According to r2SCAN+rVV10, K2YO6I in Fm-3m (+1% biaxial strain in the (001) plane) has an atomic volume of 14.0 Å3/atom.
At the GGA-PBEsol level, trigonal CdHgSe2 (cadmium mercury selenide) in P3m1, trigonal ((4+4) SL) shows a phonon thermal conductivity κph in the plane normal to c at 300 K of 1.392 W/(m·K).
At the r²SCAN level, cubic Hf-Pt-Cu-Zn compound HfPtCuZn in F-43m, cubic shows a ρ of 13.49 g/cm3, an average nearest-neighbor distance ⟨dNN⟩ of 2.718 angstrom, an a-axis lattice constant of 6.277 angstrom and a mean distance d_avg of the 8 nearest atoms from the Hf site of 2.718 angstrom.
According to GGA-PBEsol, trigonal WV5N3 (tungsten vanadium nitride) in P3m1, trigonal has an enthalpy of formation of -0.85 eV per atom.
At the PET-OMat-S (machine-learned potential) level, trigonal MgZn5S3Se3 in P3m1, trigonal shows a B0 of 59 GPa.
According to r²SCAN, MgYAlSi2 in P3m1 has a lowest optical phonon frequency at Γ (imaginary shown as negative) of 154.4 cm⁻¹.
According to GGA-PBEsol, tetragonal BiGaO2S in P4mm, tetragonal has a calculated bandgap energy of 1.23 eV.
According to GGA-PBEsol, tetragonal Ta-Mn compound Ta2Mn in I4/mmm, tetragonal has an elastic stiffness c13 of 169.9 GPa, an elastic stiffness c33 of 370.8 GPa, an elastic stiffness c44 of 94.51 GPa, a Poisson's ratio (Voigt–Reuss–Hill average) of 0.314, a longitudinal wave speed cL in a polycrystal of 4.980 km s⁻¹ and a transverse acoustic velocity vT in polycrystalline form of 2.591 km s⁻¹.